r2SCAN meta-GGA gives ScMgAu2Si2 [P-6m2] an average Bader volume of Sc of 10.8 Å³, an average Bader volume of Mg of 6.0 Å³, an average Bader volume of Au of 26.9 Å³ and an average Bader volume of Si of 17.1 Å³. r2SCAN meta-GGA predicts that Ba₅Ga₃ [I4/mcm] has an average Bader volume of Ba of 36.8 Å³ and an average Bader volume of Ga of 47.0 Å³.